Calculated properties

compound & symmetry & method & result & measured \\
\hline
ZrSiO4 & I41/amd & HSE06 hybrid DFT & ion-clamped dielectric constant 3.68; lowest Γ-point optical vibrational wavenumber 146 cm⁻¹; highest Γ-point phonon frequency including LO–TO splitting 1110 cm⁻¹ & electronic permittivity = 3.84 (zircon, above 10^12 Hz) \\
NbCl4 & C2/m & Boltzmann equation in r2SCAN+rVV10 & fractional contribution of intermode tunnelling to κ_ph at T = 300 K from the phonon Boltzmann equation in r2SCAN 5.81 %; ratio of maximum to minimum directional lattice thermal conductivity at 300 K from the Boltzmann transport equation with the r2SCAN functional 9.37; worst-direction phonon thermal conductivity k_ph at 300 K (Boltzmann transport, r2SCAN) 0.71 W m-1 K-1; mean phonon Γ/ω at 300 K (r2SCAN BTE) 2.42 %; average lattice thermal conductivity at 300 K (r2SCAN+rVV10) 2.76 W m-1 K-1 & - \\
LaCuAl6(111) slab & P4/mmm & r2SCAN meta-GGA & electron work function 4.1 eV & - \\
chalcopyrite ZnSiAs2 & - & harmonic phonons in HSE06 (as a correction to r2SCAN's) & ⟨ω_ph⟩ (HSE06) 217 cm⁻¹; HSE06 zero-point energy 40.4 meV atom⁻¹; HSE06 frequency of the lowest cell-doubling zone-boundary mode (imaginary modes shown as negative) 65 cm⁻¹; maximum phonon frequency (HSE06) 426 cm⁻¹; rms vibrational amplitude of zinc along a single axis at 0 K with the HSE06 hybrid functional 0.04698 Å & - \\